| crystal | space group | system | method | remark | result |
|---|---|---|---|---|---|
| trigonal Al2NP | P3m1 | +2.4% biaxial strain in the (0001) plane | PBEsol | - | lattice constant a 3.544 Å; lattice constant c 5.693 Å; density 2.654 g/cm³; mean distance to the nearest neighbour 2.039 Å; shortest distance from N to its first shell of neighbours 1.897 Å; longest distance from N to its first shell of neighbours 2.094 Å |
| cubic Cu2NiAl | Fm-3m | - | PBEsol | - | density 7.548 g/cm³; mean distance to the nearest neighbour 2.477 Å; lattice constant a 5.721 Å; mean distance from the Al site to its 8 nearest neighbours 2.477 Å |
| Sc3In2Al3N8 | Cm | Cm order with 50% unlike pairs | PBEsol | - | energy relative to the C2/m order with 33% unlike pairs 0.353 meV/atom |
| V3Mn3Sn2 | Amm2 | - | r2SCAN | doubtful: it includes the strain energy of another functional's geometry | formation energy 0.08 eV per atom |